{"compound": "Ba2PtSi", "space_group": "R3m", "system": "(11-20) surface, 4.3 Å film", "method": "BEEF-vdW", "remark": "doubtful", "density of states N(E) averaged over approximately E_F ± 0.2 eV [states/eV per atom]": 0.976}
{"compound": "In3Sn", "space_group": "Pm-3m", "system": "(111) surface, 13.6 Å film", "method": "r2SCAN+SOC", "remark": "doubtful", "density of states N(E) averaged over approximately E_F ± 0.2 eV [states/eV per atom]": 0.520}
{"compound": "RuCo5Al6", "space_group": "Cmmm, no. 65", "system": "(010) slab, 18.1 Å film", "method": "DFT (PBEsol)", "density of states N(E) averaged over approximately E_F ± 0.2 eV [states/eV per atom]": 0.534}
{"compound": "Ag2Al", "space_group": "P4/nmm", "system": "(100) surface, 10.0 Å film", "method": "r2SCAN meta-GGA", "remark": "doubtful", "density of states N(E) averaged over approximately E_F ± 0.2 eV [states/eV per atom]": 0.334}